Calculated properties

Ca2Sb (I4/mmm), on the lattice of Ca2Bi by PET-MAD-S 1.6 (machine-learned potential) → Voigt–Reuss–Hill shear modulus 25.63 GPa, Hill-averaged Young's modulus 60.95 GPa, C11 61.23 GPa, C12 13.96 GPa, C13 15.41 GPa, C33 85.42 GPa
BaCaZr2O6 (#63) by r2SCAN → heat of formation -3.60 eV/atom
InGa2AlP4 (#6), +1.5% biaxial strain in the (010) plane, other dimensions held by HSE06@PBE → computed smallest direct gap 1.632 eV
NiPdSi2 (Pmc21) by LDA → mean density of states in a window of roughly ±0.2 eV centred on E_F 0.265 states/eV per atom
SbAl2PAs2 (#8) by PBEsol → heat of formation -0.13 eV/atom
B3Sb2As (Imm2) by HSE06@PBE → computed smallest direct gap 1.891 eV
SrTiO3 (P4mm) by PBEsol → average electronic part of the relative permittivity 6.183, isotropically averaged refractive index n(λ → ∞) 2.486 [expt.: SrTiO3 (perovskite, Pm-3m): electronic permittivity 5.2; SrTiO3 (phase not stated): refractive index 2.38 (4.2 to 300 K)]
WO3 (P4/nmm) by PBE (remark: doubtful) → electron band mass 0.25 m_0 [expt.: WO3 (P21/c): electron mass 0.9 m_e (298 K, approximate value)]